Computed values

With PBEsol on r2SCAN+rVV10 geometries, we obtain for a (110) superlattice of perovskite BaTiO3 and BaZrO3 (1 and 1 cation planes in turn, stress-free, space group P4mm, pseudocubic axes a ≤ b) (remark: not checked against measurements) an average BEC of Ba along a of 2.74 e, a bb component of the Born effective charge tensor averaged over Ba sites of 2.74 e, a mean Z*cc(Ba) of 2.82 e, an average BEC of Zr along a of 6.57 e, a bb component of the Born effective charge tensor averaged over Zr sites of 6.57 e and a mean Z*cc(Zr) of 6.03 e.
With PBEsol on r2SCAN+rVV10 geometries, we obtain for perovskite-phase BaTiO3 with 2 indium substituted for titanium and 1 oxygen vacancy for every 8 formula units (zero-stress geometry in P1, lowest-energy atomic arrangement found, axes chosen so that apc ≤ bpc ≤ cpc) (remark: not checked against measurements) an average BEC of Ba along a of 2.73 e, a bb component of the Born effective charge tensor averaged over Ba sites of 2.74 e, a mean Z*cc(Ba) of 2.87 e, an average BEC of In along a of 4.09 e, a bb component of the Born effective charge tensor averaged over In sites of 4.09 e and a mean Z*cc(In) of 4.18 e.